Simulation summary

With r2SCAN+rVV10, we obtain for ZnGeTe (space group P3m1) (lattice parameters set to HgGeTe values) an elastic constant C11 of 21.92 GPa, an elastic constant C12 of -14.62 GPa, an elastic constant C13 of -19.52 GPa, an elastic constant C33 of -6.12 GPa and an elastic constant C44 of -12.11 GPa.
Calculations on Pt$_7$Pd (space group Fm-3m) with GFN1-xTB (tight binding) yield an elastic constant C11 of 191.1 GPa, an elastic constant C12 of 181.2 GPa and an elastic constant C44 of -7.38 GPa.
Calculations on NiAuSn (space group F-43m) with SevenNet-0 (machine-learned potential) yield an elastic constant C11 of 85.10 GPa, an elastic constant C12 of 101.9 GPa and an elastic constant C44 of -24.21 GPa.
With CHGNet 0.3.0 (machine-learned potential), we obtain for Ag$_2$Se (space group Pn-3m) an elastic constant C11 of 41.79 GPa, an elastic constant C12 of 42.50 GPa and an elastic constant C44 of -0.28 GPa.
Calculations on CaAlSbS (space group R3m) with PET-OMat-S (machine-learned potential) yield an elastic constant C11 of 72.01 GPa, an elastic constant C12 of 34.38 GPa, an elastic constant C13 of 25.04 GPa, an elastic constant C33 of 67.70 GPa and an elastic constant C44 of -0.43 GPa.
With SevenNet-0 (machine-learned potential), we obtain for YMnCuAs2 (space group I-4m2) (remark: not the ground state) an elastic constant C11 of 88.25 GPa, an elastic constant C12 of 65.19 GPa, an elastic constant C13 of 46.58 GPa, an elastic constant C33 of 73.38 GPa and an elastic constant C44 of -18.92 GPa.
With r2SCAN+rVV10, we obtain for HfRuBr6 (space group P-31m) (on the lattice of HfRuI6) an elastic constant C11 of -0.57 GPa, an elastic constant C12 of -1.66 GPa, an elastic constant C13 of -2.88 GPa, an elastic constant C33 of 45.68 GPa and an elastic constant C44 of 1.50 GPa.
With MACE-MPA-0 (machine-learned potential), we obtain for BaSn$_2$ (space group P6/mmm) an elastic constant C11 of 43.87 GPa, an elastic constant C12 of 47.52 GPa, an elastic constant C13 of 9.77 GPa, an elastic constant C33 of 35.65 GPa and an elastic constant C44 of 12.77 GPa.
With PBEsol, we obtain for Na3AuS2 (space group R32) (remark: doubtful: the cell is unstable against strain in DFT) an elastic constant C11 of 29.96 GPa, an elastic constant C12 of 24.19 GPa, an elastic constant C13 of 17.39 GPa, an elastic constant C33 of 33.01 GPa and an elastic constant C44 of -4.21 GPa.
With r²SCAN, we obtain for LaNi2S4 (space group I41/a) an elastic constant C11 of 96.11 GPa, an elastic constant C12 of 54.74 GPa, an elastic constant C13 of 68.25 GPa, an elastic constant C33 of 208.2 GPa, an elastic constant C44 of 19.21 GPa and a largest spin moment on one atom of 0.446 μB.
With SevenNet-l3i5 (machine-learned potential), we obtain for NpRu$_2$Ge$_2$ (space group I4/mmm) an elastic constant C11 of 114.9 GPa, an elastic constant C12 of 189.6 GPa, an elastic constant C13 of 90.07 GPa, an elastic constant C33 of 184.9 GPa and an elastic constant C44 of 6.78 GPa.
Calculations on Zr$_3$TaPt$_4$Pd$_8$ (space group I4/mmm) with EAM (force field) yield an elastic constant C11 of 190.6 GPa, an elastic constant C12 of 190.9 GPa, an elastic constant C13 of 152.9 GPa, an elastic constant C33 of 192.4 GPa and an elastic constant C44 of 39.37 GPa.
With MACE-MPA-0 (machine-learned potential), we obtain for AgNi3Cu3Al (space group R3m) an elastic constant C11 of 238.9 GPa, an elastic constant C12 of 105.2 GPa, an elastic constant C13 of 79.12 GPa, an elastic constant C33 of 245.3 GPa and an elastic constant C44 of 26.61 GPa.
With EAM (force field), we obtain for WCo$_2$Ni (space group I-4m2) an elastic constant C11 of 169.8 GPa, an elastic constant C12 of 285.5 GPa, an elastic constant C13 of 178.9 GPa, an elastic constant C33 of 245.3 GPa and an elastic constant C44 of 96.91 GPa.
Calculations on NbVN (space group P4/nmm) with BEEF-vdW (remark: doubtful) yield an elastic constant C11 of 462.2 GPa.
With SevenNet-0 (machine-learned potential), we obtain for PbReF$_6$ (space group R-3m) an elastic constant C11 of 73.89 GPa, an elastic constant C12 of 78.68 GPa, an elastic constant C13 of 42.70 GPa, an elastic constant C33 of 74.93 GPa and an elastic constant C44 of 4.97 GPa.
Calculations on BaWO$_4$ (space group I4$_1$/amd) with SevenNet-0 (machine-learned potential) yield an elastic constant C11 of 92.90 GPa, an elastic constant C12 of 14.57 GPa, an elastic constant C13 of 34.60 GPa, an elastic constant C33 of 113.3 GPa and an elastic constant C44 of 14.34 GPa.
With PBEsol+D3(BJ), we obtain for CsNaBr$_2$ (space group P4/nmm) (remark: doubtful: the cell is unstable against strain in DFT) an elastic constant C11 of -4.56 GPa, an elastic constant C12 of 46.86 GPa, an elastic constant C13 of 6.88 GPa, an elastic constant C33 of 31.78 GPa and an elastic constant C44 of 2.20 GPa.
With PBEsol, we obtain for MgB6 (space group Pm-3m) (remark: doubtful: the cell is unstable against strain in DFT) an elastic constant C11 of 434.3 GPa, an elastic constant C12 of 10.46 GPa and an elastic constant C44 of -19.54 GPa.
With PBEsol, we obtain for Hf5Mn4Ru (space group P4/mmm) an elastic constant C11 of 315.6 GPa, an elastic constant C12 of 103.1 GPa, an elastic constant C13 of 107.0 GPa, an elastic constant C33 of 313.8 GPa, an elastic constant C44 of 59.00 GPa and a Poisson's ratio (Hill average) of 0.312.
With PET-OMat-S (machine-learned potential), we obtain for Au$_4$In$_3$Sb (space group I4/mmm) an elastic constant C11 of 111.1 GPa, an elastic constant C12 of 58.79 GPa, an elastic constant C13 of 54.74 GPa, an elastic constant C33 of 105.9 GPa and an elastic constant C44 of 0.73 GPa.
With HSE06, we obtain for Sc$_3$Ni$_2$Cd (space group P4/mmm) (remark: doubtful) an elastic constant C11 of 187.4 GPa and an elastic constant C12 of 44.02 GPa.
Calculations on MgCd8 (space group I4/mmm) with PET-OMAD-S (machine-learned potential) yield an elastic constant C11 of 64.93 GPa, an elastic constant C12 of 69.36 GPa, an elastic constant C13 of 44.51 GPa, an elastic constant C33 of 86.73 GPa and an elastic constant C44 of -0.14 GPa.
Calculations on LaP$_2$ (space group Fm-3m) with HSEsol (remark: doubtful: the cell is unstable against strain in DFT) yield an elastic constant C11 of -40.22 GPa, an elastic constant C12 of 112.1 GPa and an elastic constant C44 of 24.03 GPa.